First-principles data

Crystal  Case  Functional  Remark  ¹¹⁵In quadrupole coupling C_Q (eQV_zz/h) [MHz]
InGaZnO4 (amorphous)  In atom (bonded to 5 O; 2.61 Å from the defect) at interstitial H (charge +1; as a hydroxyl; nearest metals Zn at 2.2 Å, Ga at 2.3 Å, In at 2.4 Å, In at 2.6 Å and Zn at 2.7 Å)  HSE06 on r2SCAN geometries  such values missed their lab check, which had only other elements; a learned potential made the glass  179